Relaxed structures from a DFT study of an O vacancy near the interface of orthorhombic HfO2(100) on amorphous SiO2

They can include metastable forms and reference structures, such as a clean host or a free molecule. Learned potentials proposed many of the starting structures, and made any amorphous part.

A periodic cell (Hf50O173Si37), relaxed in r2SCAN:
260
Lattice="11.2608 0 0 0.0512 11.2991 0 0 0 25.829" pbc="T T T"
O 9.62 7.993 0.009
O 6.635 1.097 0.181
O 9.223 1.851 0.174
O 2.843 6.021 0.154
O 4.901 7.655 0.225
O 0.313 6.769 0.322
O 7.218 8.839 0.29
O 4.838 4.154 0.422
O 2.458 10.934 0.394
Hf 2.391 1.856 0.95
Hf 9.043 4.107 0.903
Hf 1.062 4.955 0.927
Hf 3.53 9.291 1.079
Hf 11.24 8.598 1.163
Hf 4.595 5.885 1.284
Hf 6.786 10.69 1.253
Hf 10.401 0.629 1.387
Hf 5.846 2.796 1.359
Hf 8.189 7.38 1.409
O 8.744 10.708 1.724
O 4.197 1.609 1.811
O 10.837 3.648 1.787
O 6.536 6.19 1.867
O 1.836 8.418 1.879
O 0.928 1.093 2.427
O 7.658 3.316 2.39
O 1.992 3.404 2.422
O 5.299 10.045 2.387
O 9.893 7.905 2.546
O 8.851 5.581 2.551
O 4.133 7.878 2.644
O 10.984 10.204 2.637
O 6.445 1.006 2.732
O 3.208 5.565 2.661
O 0.708 6.084 2.932
O 5.281 3.987 3.043
O 7.475 8.628 2.998
O 3.004 10.668 3.023
O 9.742 1.613 3.079
Hf 4.577 0.51 3.605
Hf 0.242 2.839 3.585
Hf 7.022 5.095 3.628
Hf 2.398 7.293 3.603
Hf 9.236 9.665 3.693
Hf 7.905 1.806 4.002
Hf 3.404 4.059 4.014
Hf 10.256 6.277 3.997
Hf 5.621 8.552 3.954
Hf 1.243 10.841 3.958
O 3.465 1.961 4.457
O 10.276 4.211 4.492
O 5.788 6.492 4.47
O 1.222 8.744 4.482
O 8.054 11.05 4.516
O 0.489 1.29 4.997
O 7.256 3.555 5.037
O 9.514 8.08 5.037
O 5.032 10.311 5.01
O 2.72 5.806 5.109
O 1.65 3.537 5.204
O 8.422 5.806 5.186
O 3.907 8.049 5.234
O 10.661 10.342 5.232
O 6.135 1.292 5.304
O 9.11 2.016 5.743
O 4.633 4.244 5.721
O 0.152 6.502 5.715
O 6.898 8.783 5.684
O 2.433 11.04 5.71
Hf 0.058 8.599 6.244
Hf 2.279 1.795 6.258
Hf 9.054 4.071 6.268
Hf 4.541 6.324 6.262
Hf 6.812 10.85 6.263
Hf 10.308 0.629 6.589
Hf 5.82 2.866 6.646
Hf 1.344 5.111 6.644
Hf 8.074 7.397 6.574
Hf 3.622 9.639 6.594
O 10.88 3.946 7.148
O 6.385 6.195 7.096
O 1.897 8.508 7.114
O 8.628 10.779 7.149
O 4.096 1.725 7.173
O 0.816 1.128 7.572
O 9.853 7.925 7.62
O 5.382 10.199 7.634
O 7.599 3.421 7.692
O 3.135 5.634 7.677
O 8.737 5.659 7.81
O 4.253 7.938 7.832
O 10.986 10.168 7.791
O 6.49 1.148 7.94
O 1.972 3.371 7.906
O 0.752 6.228 8.338
O 7.488 8.518 8.326
O 9.726 1.727 8.414
O 5.228 3.927 8.418
O 3.055 10.766 8.363
Hf 4.714 0.635 8.931
Hf 0.171 2.87 8.923
Hf 6.912 5.193 8.886
Hf 2.488 7.398 8.855
Hf 9.178 9.699 8.853
Hf 1.206 10.782 9.125
Hf 10.156 6.397 9.161
Hf 7.888 1.914 9.324
Hf 3.401 4.021 9.329
Hf 5.668 8.666 9.272
O 1.194 8.724 9.636
O 5.66 6.565 9.665
O 10.258 4.322 9.804
O 8.211 11.205 9.927
O 3.501 1.944 9.963
O 0.617 1.217 10.085
O 2.706 5.813 10.235
O 9.55 8.138 10.211
O 5.122 10.427 10.228
O 10.652 10.342 10.329
O 7.261 3.698 10.383
O 8.365 5.95 10.373
O 3.854 8.165 10.508
O 6.14 1.447 10.588
O 1.582 3.529 10.597
O 6.954 8.907 10.947
O 4.616 4.282 11.038
O 11.246 6.538 11.001
O 9.095 2.192 11.137
O 2.236 10.805 11.1
Hf 4.433 6.379 11.416
Hf 0.118 8.635 11.413
Hf 2.161 1.545 11.486
Hf 8.999 4.257 11.471
Hf 6.701 10.919 11.633
Hf 9.949 0.407 11.655
Hf 1.223 5.257 11.829
Hf 8.2 7.532 11.823
Hf 5.883 3.034 12.08
O 6.351 6.333 12.132
O 1.807 8.202 12.279
Hf 3.331 9.47 12.286
O 10.81 3.976 12.487
O 0.281 1.473 12.594
O 8.436 11.022 12.553
O 3.003 5.789 12.809
O 3.466 0.988 12.926
O 9.868 8.152 12.864
O 10.968 10.285 12.908
O 8.753 5.78 12.966
O 5.169 10.338 13.047
O 6.083 1.251 13.095
O 4.593 7.718 13.139
O 1.906 3.263 13.229
O 7.449 3.777 13.195
Si 0.29 2.869 13.386
Si 6.074 7.198 13.549
O 7.271 8.234 13.531
O 4.543 3.405 13.57
Si 4.785 0.494 13.748
O 0.794 5.83 13.758
Si 10.318 9.253 13.996
Si 7.787 5.125 14.121
O 2.718 9.841 14.164
Si 2.275 6.103 14.302
Si 3.164 3.489 14.363
O 6.447 5.973 14.59
O 0.323 8.701 14.82
O 11.038 2.698 14.858
O 9.187 9.593 15.104
O 2.884 4.864 15.155
O 2.548 7.416 15.178
Si 1.895 8.905 15.175
O 4.756 0.648 15.377
O 2.86 2.329 15.457
O 8.656 4.956 15.469
O 0.432 0.294 15.951
Si 11.09 1.769 16.177
Si 4.104 1.802 16.346
O 9.5 7.332 16.406
O 5.071 3.115 16.51
O 9.54 1.559 16.578
Si 9.204 8.924 16.596
Si 9.395 5.747 16.688
O 1.817 9.508 16.702
O 10.8 4.993 16.978
Si 0.584 10.464 17.139
O 0.616 2.64 17.292
O 7.506 3.001 17.317
O 7.785 9.106 17.406
O 10.434 9.663 17.377
Si 6.053 3.544 17.722
O 3.686 1.374 17.864
Si 8.733 2.127 17.851
Si 11.084 3.82 18.073
O 6.125 5.123 18.096
O 8.661 5.544 18.103
O 0.811 0.033 18.484
O 8.186 0.872 18.689
O 9.754 3.086 18.678
Si 7.147 8.872 18.904
O 5.564 2.744 19.036
Si 7.35 5.755 18.989
O 5.555 9.115 19.231
Si 4.259 1.841 19.331
O 0.677 4.396 19.287
O 7.303 7.323 19.291
O 1.416 6.933 19.695
O 7.999 9.83 19.893
Si 8.531 0.03 20.02
O 0.615 9.369 20.041
Si 0.427 10.957 19.996
O 4.75 0.552 20.147
O 10.109 0.024 20.287
O 3.299 2.668 20.367
O 7.46 4.975 20.402
Si 1.123 5.483 20.359
O 3.16 8.822 20.478
Si 1.636 8.272 20.587
Si 4.777 8.854 20.653
O 4.972 4.541 21.032
O 1.283 0.413 21.088
O 2.483 5.04 21.063
O 7.864 0.798 21.25
Si 3.548 3.919 21.406
O 5.231 7.468 21.358
Si 6.467 4.571 21.614
O 0.065 5.651 21.579
Si 4.92 0.273 21.755
O 5.221 9.973 21.751
O 1.117 7.982 22.104
O 6.842 3.102 22.157
Si 6.913 1.494 22.332
O 3.512 0.564 22.475
Si 1.904 0.686 22.544
O 6.445 5.682 22.803
Si 0.426 6.671 22.795
Si 5.462 6.975 22.884
O 3.536 3.657 23.021
O 1.526 2.16 23.109
O 4.059 6.687 23.624
O 1.388 10.909 23.631
O 7.767 1.325 23.722
O 10.337 6.821 23.662
O 1.577 6.196 23.821
O 6.204 8.138 23.76
Si 2.616 2.876 24.121
Si 2.785 6.951 24.626
O 3.394 1.777 24.994
O 2.613 8.479 25.132
Si 7.806 1.904 25.204
Si 10.123 6.448 25.239
Si 5.86 8.663 25.23
Si 1.179 11.077 25.21
O 1.894 3.592 25.451
O 10.614 4.791 25.47
O 7.379 3.421 25.579
O 5.192 10.098 25.582
O 0.601 1.244 25.72
O 8.577 5.895 25.783
O 11.178 10.232 25.807

A periodic cell (Hf50O173Si37, charge +2), relaxed in HSE06:
260
Lattice="11.2608 0 0 0.0512 11.2991 0 0 0 25.829" pbc="T T T"
O 9.67 7.933 0.009
O 6.749 1.003 0.119
O 11.145 10.181 0.081
O 2.891 5.974 0.161
O 4.969 7.583 0.208
O 7.265 8.825 0.225
O 9.318 1.897 0.339
O 0.386 6.755 0.291
O 4.914 4.144 0.376
O 2.43 10.881 0.38
Hf 2.38 1.798 0.987
Hf 9.096 4.114 0.974
Hf 1.121 4.964 1.023
Hf 3.556 9.289 1.119
Hf 11.251 8.525 1.229
Hf 4.629 5.836 1.321
Hf 6.82 10.624 1.303
Hf 5.861 2.78 1.351
Hf 8.193 7.357 1.391
Hf 10.431 0.572 1.486
O 4.218 1.603 1.783
O 8.766 10.704 1.768
O 10.875 3.709 1.868
O 6.565 6.181 1.879
O 1.869 8.408 1.881
O 7.65 3.304 2.392
O 2.003 3.352 2.446
O 5.28 10.031 2.396
O 0.945 1.065 2.466
O 3.139 5.533 2.621
O 8.855 5.571 2.567
O 4.156 7.833 2.639
O 9.855 7.886 2.561
O 6.453 0.989 2.706
O 10.994 10.159 2.697
O 0.694 6.138 2.92
O 7.452 8.684 2.927
O 5.264 4.035 2.975
O 3.01 10.67 3.007
O 9.767 1.618 3.122
Hf 4.589 0.497 3.613
Hf 0.248 2.823 3.636
Hf 7.032 5.085 3.644
Hf 2.416 7.283 3.62
Hf 9.232 9.643 3.729
Hf 7.91 1.79 4.019
Hf 3.404 4.043 4.015
Hf 10.252 6.266 4.03
Hf 5.629 8.539 3.967
Hf 1.264 10.812 4
O 3.487 1.959 4.455
O 10.299 4.217 4.523
O 5.805 6.489 4.469
O 1.252 8.735 4.5
O 8.066 11.05 4.525
O 0.505 1.267 5.026
O 7.262 3.541 5.031
O 9.522 8.058 5.047
O 5.042 10.301 5.009
O 2.736 5.788 5.096
O 1.663 3.524 5.209
O 8.426 5.792 5.193
O 3.924 8.035 5.237
O 6.145 1.281 5.293
O 10.672 10.321 5.255
O 9.119 2.013 5.746
O 4.655 4.242 5.696
O 0.174 6.504 5.712
O 6.93 8.784 5.653
O 2.464 11.039 5.71
Hf 2.285 1.783 6.274
Hf 9.056 4.057 6.287
Hf 4.544 6.306 6.268
Hf 0.066 8.585 6.267
Hf 6.816 10.842 6.269
Hf 10.31 0.618 6.609
Hf 8.072 7.389 6.591
Hf 3.63 9.626 6.61
Hf 5.819 2.855 6.651
Hf 1.345 5.103 6.653
O 6.385 6.203 7.101
O 1.905 8.516 7.128
O 4.103 1.73 7.174
O 10.885 3.955 7.159
O 8.63 10.779 7.158
O 0.823 1.123 7.587
O 9.851 7.921 7.625
O 5.384 10.191 7.629
O 7.591 3.419 7.692
O 3.131 5.633 7.67
O 8.73 5.656 7.809
O 4.251 7.934 7.842
O 10.988 10.164 7.803
O 6.485 1.146 7.935
O 1.972 3.369 7.901
O 0.756 6.238 8.329
O 7.486 8.523 8.315
O 9.729 1.734 8.405
O 5.223 3.938 8.401
O 3.06 10.77 8.359
Hf 4.712 0.628 8.933
Hf 0.172 2.866 8.926
Hf 6.904 5.189 8.887
Hf 2.488 7.392 8.861
Hf 9.178 9.694 8.86
Hf 1.212 10.776 9.137
Hf 10.157 6.386 9.162
Hf 7.889 1.906 9.322
Hf 3.4 4.017 9.328
Hf 5.671 8.662 9.279
O 1.21 8.728 9.648
O 5.664 6.569 9.677
O 10.261 4.327 9.8
O 8.228 11.211 9.934
O 3.504 1.947 9.961
O 0.606 1.21 10.097
O 2.713 5.811 10.236
O 9.548 8.13 10.21
O 5.148 10.428 10.216
O 10.654 10.334 10.328
O 7.258 3.693 10.375
O 8.364 5.947 10.367
O 3.859 8.167 10.531
O 6.148 1.443 10.588
O 1.58 3.53 10.58
O 6.966 8.915 10.944
O 4.617 4.287 11.027
O 11.254 6.543 10.986
O 9.102 2.201 11.115
O 2.254 10.812 11.108
Hf 4.436 6.379 11.422
Hf 0.108 8.63 11.402
Hf 2.153 1.551 11.478
Hf 8.996 4.256 11.457
Hf 9.948 0.42 11.64
Hf 6.701 10.92 11.638
Hf 1.222 5.261 11.826
Hf 8.193 7.53 11.815
Hf 5.88 3.034 12.058
O 6.35 6.336 12.146
O 1.78 8.217 12.314
Hf 3.306 9.457 12.312
O 10.803 3.994 12.48
O 8.436 11.051 12.55
O 0.28 1.495 12.605
O 2.983 5.824 12.809
O 3.453 1.044 12.928
O 9.863 8.162 12.855
O 10.963 10.299 12.889
O 8.753 5.785 12.951
O 5.133 10.361 13.038
O 6.065 1.263 13.1
O 1.895 3.327 13.196
O 7.447 3.78 13.165
O 4.592 7.713 13.165
Si 0.289 2.897 13.377
O 7.265 8.242 13.526
O 4.556 3.464 13.555
Si 6.077 7.202 13.556
Si 4.758 0.517 13.731
O 0.779 5.857 13.751
Si 10.294 9.282 13.961
Si 7.782 5.12 14.085
O 2.691 9.869 14.2
Si 3.164 3.578 14.305
Si 2.248 6.161 14.296
O 6.473 5.983 14.601
O 11.048 2.748 14.858
O 0.267 8.774 14.86
O 2.891 4.93 15.139
O 9.136 9.611 15.05
O 2.477 7.46 15.214
Si 1.845 8.957 15.204
O 4.699 0.662 15.366
O 2.838 2.413 15.384
O 8.676 4.901 15.418
O 0.346 0.352 15.981
Si 11.084 1.857 16.188
Si 4.029 1.834 16.279
O 9.443 7.316 16.355
Si 9.146 8.899 16.502
O 9.538 1.707 16.64
O 5.079 3.057 16.566
Si 9.354 5.733 16.625
O 1.719 9.573 16.745
O 10.773 5.066 17.024
Si 0.444 10.495 17.129
O 0.635 2.717 17.299
O 7.697 9.05 17.292
O 10.314 9.655 17.358
O 7.491 3.013 17.539
O 3.433 1.459 17.752
Si 5.977 3.398 17.85
Si 8.806 2.228 17.958
O 8.52 5.508 17.982
Si 11.157 3.913 18.093
O 5.983 4.963 18.32
O 0.5 0.083 18.515
Si 7.048 8.773 18.737
O 8.309 0.952 18.813
O 9.845 3.183 18.777
Si 7.299 5.693 18.962
O 5.456 2.416 19.051
O 5.415 8.855 19.057
Si 4.006 1.725 19.24
O 0.851 4.541 19.219
O 7.277 7.275 19.251
O 4.051 0.225 19.848
O 1.777 7.025 19.8
O 7.68 9.852 19.773
O 0.699 9.398 20
Si 0.223 10.928 20.015
Si 8.44 11.228 20.015
Si 1.409 5.519 20.342
O 3.258 2.56 20.424
O 7.536 5.018 20.419
O 9.945 10.993 20.471
Si 4.914 8.649 20.57
Si 1.648 8.348 20.684
O 3.214 9.131 20.706
O 2.812 5.031 20.931
O 0.955 0.48 21.131
Si 3.907 10.734 21.198
O 7.672 0.713 21.298
O 5.214 4.065 21.261
O 5.173 7.305 21.354
Si 3.643 3.775 21.456
O 0.33 5.665 21.541
O 5.279 9.946 21.498
Si 6.653 4.591 21.68
O 1.082 8.066 22.153
O 7.459 3.272 22.276
O 3.157 0.177 22.383
Si 7.794 1.775 22.413
Si 1.593 0.644 22.603
O 6.529 5.71 22.823
Si 0.497 6.665 22.817
Si 5.479 6.941 22.942
O 3.434 3.587 23.045
O 1.421 2.139 23.14
O 10.385 6.716 23.642
O 4.109 6.588 23.651
O 6.149 8.2 23.706
O 1.092 10.879 23.675
O 8.245 1.303 23.822
O 1.669 6.223 23.796
Si 2.541 2.817 24.171
Si 2.853 6.926 24.673
O 3.305 1.66 24.949
O 2.715 8.461 25.116
Si 5.869 8.649 25.237
Si 7.954 1.875 25.346
Si 10.178 6.399 25.254
Si 1.107 11.031 25.279
O 1.905 3.54 25.513
O 10.665 4.767 25.523
O 7.448 3.373 25.56
O 5.2 10.065 25.625
O 0.57 1.206 25.774
O 8.617 5.858 25.785

A periodic cell (Hf50O173Si37, charge +1, net moment 1 μB), relaxed in HSE06:
260
Lattice="11.2608 0 0 0.0512 11.2991 0 0 0 25.829" pbc="T T T"
O 9.647 7.969 0.025
O 11.2 10.202 0.01
O 6.688 1.063 0.171
O 9.276 1.861 0.218
O 2.875 6.005 0.156
O 4.939 7.633 0.226
O 0.352 6.769 0.318
O 7.246 8.834 0.268
O 4.881 4.153 0.414
O 2.478 10.921 0.397
Hf 9.074 4.117 0.947
Hf 2.392 1.838 0.968
Hf 1.093 4.971 0.987
Hf 3.553 9.283 1.103
Hf 11.254 8.57 1.197
Hf 4.615 5.869 1.306
Hf 6.809 10.66 1.286
Hf 10.424 0.601 1.424
Hf 5.857 2.792 1.372
Hf 8.196 7.372 1.414
O 8.765 10.708 1.742
O 4.21 1.613 1.806
O 10.86 3.682 1.831
O 6.552 6.192 1.887
O 1.859 8.419 1.891
O 0.94 1.083 2.439
O 7.66 3.311 2.402
O 2 3.381 2.441
O 5.295 10.037 2.395
O 3.178 5.549 2.643
O 8.855 5.58 2.568
O 4.15 7.854 2.648
O 9.884 7.899 2.562
O 6.452 0.997 2.73
O 10.995 10.189 2.66
O 0.708 6.111 2.934
O 5.281 4.014 3.022
O 7.472 8.665 2.97
O 3.014 10.671 3.023
O 9.759 1.617 3.086
Hf 4.584 0.501 3.614
Hf 0.247 2.828 3.612
Hf 7.031 5.089 3.646
Hf 2.412 7.287 3.618
Hf 9.244 9.654 3.714
Hf 7.915 1.796 4.017
Hf 3.409 4.051 4.02
Hf 10.26 6.272 4.022
Hf 5.632 8.545 3.968
Hf 1.259 10.825 3.98
O 3.488 1.963 4.465
O 10.298 4.216 4.514
O 5.808 6.494 4.482
O 1.244 8.742 4.497
O 8.073 11.052 4.527
O 0.507 1.275 5.008
O 7.27 3.546 5.041
O 9.526 8.069 5.048
O 5.047 10.305 5.014
O 2.738 5.795 5.107
O 1.665 3.528 5.213
O 8.434 5.798 5.197
O 3.924 8.041 5.241
O 10.676 10.33 5.244
O 6.155 1.285 5.308
O 9.13 2.016 5.742
O 4.653 4.244 5.714
O 0.174 6.505 5.717
O 6.923 8.784 5.672
O 2.459 11.04 5.71
Hf 2.289 1.785 6.268
Hf 9.062 4.061 6.283
Hf 4.549 6.312 6.272
Hf 0.069 8.589 6.259
Hf 6.821 10.842 6.271
Hf 10.314 0.619 6.603
Hf 8.078 7.39 6.59
Hf 3.631 9.63 6.607
Hf 5.825 2.858 6.655
Hf 1.35 5.103 6.654
O 6.392 6.2 7.109
O 1.907 8.515 7.129
O 4.105 1.73 7.182
O 10.89 3.953 7.162
O 8.636 10.78 7.163
O 0.822 1.125 7.577
O 9.858 7.921 7.628
O 5.387 10.194 7.634
O 7.6 3.418 7.698
O 3.137 5.633 7.677
O 8.738 5.656 7.816
O 4.256 7.935 7.842
O 10.992 10.164 7.798
O 6.492 1.145 7.946
O 1.977 3.369 7.913
O 0.761 6.232 8.337
O 7.494 8.522 8.323
O 9.734 1.732 8.41
O 5.232 3.932 8.415
O 3.064 10.77 8.361
Hf 4.718 0.627 8.935
Hf 0.177 2.86 8.928
Hf 6.913 5.186 8.893
Hf 2.494 7.388 8.864
Hf 9.188 9.688 8.861
Hf 1.216 10.768 9.135
Hf 10.164 6.383 9.169
Hf 7.895 1.905 9.33
Hf 3.408 4.008 9.338
Hf 5.676 8.658 9.28
O 1.207 8.719 9.647
O 5.67 6.565 9.678
O 10.27 4.319 9.813
O 8.241 11.207 9.945
O 3.516 1.94 9.978
O 0.63 1.206 10.085
O 2.718 5.804 10.241
O 9.557 8.125 10.216
O 5.148 10.424 10.222
O 10.663 10.329 10.332
O 7.269 3.689 10.386
O 8.374 5.94 10.377
O 3.865 8.16 10.523
O 6.157 1.439 10.595
O 1.593 3.519 10.603
O 6.971 8.908 10.947
O 4.629 4.281 11.039
O 11.259 6.53 10.999
O 9.105 2.191 11.129
O 2.252 10.798 11.105
Hf 4.438 6.373 11.424
Hf 0.118 8.623 11.414
Hf 2.16 1.533 11.49
Hf 9.003 4.248 11.471
Hf 9.938 0.399 11.649
Hf 6.704 10.912 11.642
Hf 1.226 5.245 11.836
Hf 8.199 7.523 11.824
Hf 5.884 3.026 12.077
O 6.356 6.332 12.143
O 1.8 8.199 12.296
Hf 3.321 9.454 12.309
O 10.809 3.97 12.495
O 0.277 1.468 12.588
O 8.432 11.035 12.565
O 3 5.785 12.815
O 3.45 0.981 12.945
O 9.868 8.146 12.865
O 10.961 10.278 12.902
O 8.755 5.774 12.964
O 5.158 10.339 13.047
O 6.069 1.247 13.098
O 1.892 3.26 13.239
O 7.446 3.777 13.193
O 4.596 7.705 13.152
Si 0.28 2.856 13.387
O 7.27 8.23 13.532
O 4.531 3.393 13.562
Si 6.079 7.195 13.554
Si 4.774 0.492 13.745
O 0.796 5.819 13.761
Si 10.312 9.252 13.987
Si 7.786 5.124 14.11
O 2.717 9.826 14.193
Si 2.271 6.1 14.305
Si 3.158 3.492 14.354
O 6.455 5.973 14.595
O 0.306 8.715 14.836
O 11.006 2.665 14.85
O 9.176 9.594 15.09
O 2.888 4.862 15.155
O 2.522 7.406 15.198
Si 1.879 8.897 15.191
O 4.75 0.644 15.379
O 2.851 2.334 15.454
O 8.66 4.951 15.459
O 0.402 0.282 15.971
Si 11.061 1.755 16.175
Si 4.096 1.804 16.322
O 9.489 7.33 16.395
O 5.061 3.114 16.489
O 9.514 1.541 16.598
Si 9.183 8.915 16.568
Si 9.396 5.747 16.666
O 1.782 9.498 16.725
O 10.796 4.999 16.986
Si 0.542 10.446 17.145
O 0.583 2.631 17.288
O 7.49 3.011 17.309
O 7.747 9.092 17.361
O 10.388 9.656 17.384
Si 6.038 3.567 17.682
Si 8.715 2.146 17.848
O 3.677 1.393 17.855
Si 11.071 3.818 18.067
O 6.111 5.141 18.062
O 8.653 5.552 18.08
O 0.74 0.016 18.505
O 8.142 0.924 18.729
O 9.732 3.098 18.676
Si 7.099 8.852 18.84
Si 7.34 5.762 18.945
O 5.54 2.799 19.016
O 5.502 9.075 19.187
Si 4.238 1.909 19.292
O 0.666 4.363 19.295
O 7.269 7.321 19.263
O 1.322 6.921 19.674
O 7.928 9.822 19.838
Si 0.359 10.948 20.012
Si 8.53 11.295 19.985
O 4.788 0.613 20.111
O 0.565 9.37 20.076
O 10.034 0.01 20.328
Si 1.118 5.462 20.347
O 3.283 2.666 20.37
O 7.447 4.996 20.369
O 3.112 8.76 20.431
Si 1.571 8.241 20.574
Si 4.721 8.761 20.586
O 2.544 5.082 20.963
O 1.194 0.423 21.111
O 4.998 4.456 21.105
O 7.723 0.678 21.258
O 5.213 7.433 21.348
Si 3.524 3.922 21.412
Si 4.704 0.159 21.631
Si 6.496 4.628 21.607
O 0.116 5.58 21.615
O 5.131 9.927 21.685
O 1.088 7.949 22.092
O 6.982 3.163 22.154
O 3.424 0.568 22.435
Si 7.177 1.622 22.374
Si 1.792 0.698 22.572
O 6.483 5.723 22.793
Si 0.443 6.634 22.813
Si 5.465 6.993 22.894
O 3.435 3.657 23.011
O 1.446 2.166 23.132
O 4.083 6.668 23.631
O 1.357 10.895 23.649
O 10.354 6.776 23.674
O 6.183 8.184 23.738
O 7.907 1.343 23.755
O 1.615 6.202 23.82
Si 2.552 2.876 24.145
Si 2.814 6.944 24.645
O 3.348 1.757 24.962
O 2.662 8.472 25.136
Si 5.874 8.66 25.239
Si 1.188 11.053 25.241
Si 7.866 1.9 25.277
Si 10.151 6.432 25.262
O 1.885 3.58 25.489
O 10.64 4.79 25.515
O 7.414 3.407 25.591
O 5.211 10.089 25.605
O 0.606 1.217 25.738
O 8.6 5.883 25.801
